DFT results

When the (010) surface of Ga2Al2P3As in Cm (7.9 Å film) is calculated with r2SCAN+rVV10, the calculated minimum direct band gap is 1.853 eV.

We ran HSE06@PBE on the (11-20) facet of InGaAlAs₃ in P3m1 (film 6.2 angstroms in thickness) and found that its calculated minimum direct band gap is 1.314 eV.